rutile TiO₂ with 4 Al_Ti and 2 V_O per 12-f.u. cell, one quasi-random cell, stress-free | LDA (remark: not checked against measurements) | energy relative to 0.667 rutile TiO2 + 0.167 corundum Al2O3 311.0 meV per formula unit